According to r²SCAN, Ca3Mg4Sn4 (Immm) has a mean Bader basin volume V_Bader of Ca of 16.1 Å^3, a mean Bader basin volume V_Bader of Mg of 8.1 Å^3 and a mean Bader basin volume V_Bader of Sn of 52.5 Å^3. According to r²SCAN+rVV10, Tl9YSe6 (I4/m) has a mean Bader basin volume V_Bader of Tl of 28.2 Å^3, a mean Bader basin volume V_Bader of Y of 15.2 Å^3 and a mean Bader basin volume V_Bader of Se of 31.6 Å^3. At the r²SCAN level, Sc3Mg3PdAu2 (P-62m) shows a mean Bader basin volume V_Bader of Sc of 12.7 Å^3, a mean Bader basin volume V_Bader of Mg of 6.9 Å^3, a mean Bader basin volume V_Bader of Pd of 41.1 Å^3 and a mean Bader basin volume V_Bader of Au of 39.0 Å^3. According to r²SCAN, Mg3CoAl3Ge2 (P-62m) has a mean Bader basin volume V_Bader of Mg of 6.0 Å^3, a mean Bader basin volume V_Bader of Co of 31.2 Å^3, a mean Bader basin volume V_Bader of Al of 10.9 Å^3 and a mean Bader basin volume V_Bader of Ge of 34.0 Å^3. At the r²SCAN level, Ta3Mo (Pmma) shows a mean Bader basin volume V_Bader of Ta of 17.1 Å^3 and a mean Bader basin volume V_Bader of Mo of 18.2 Å^3. According to r²SCAN+rVV10, Ta2RhS6 (C2/m) has a mean Bader basin volume V_Bader of Rh of 16.8 Å^3, a mean Bader basin volume V_Bader of Ta of 11.6 Å^3 and a mean Bader basin volume V_Bader of S of 22.2 Å^3. At the r²SCAN level, MnTi2Te4 (C2/m) shows a mean Bader basin volume V_Bader of Mn of 13.6 Å^3, a mean Bader basin volume V_Bader of Ti of 11.7 Å^3 and a mean Bader basin volume V_Bader of Te of 35.4 Å^3. At the r²SCAN+rVV10 level, CsHgRhCl6 (P312) shows a mean Bader basin volume V_Bader of Cs of 38.6 Å^3, a mean Bader basin volume V_Bader of Hg of 20.4 Å^3, a mean Bader basin volume V_Bader of Rh of 13.1 Å^3 and a mean Bader basin volume V_Bader of Cl of 29.9 Å^3.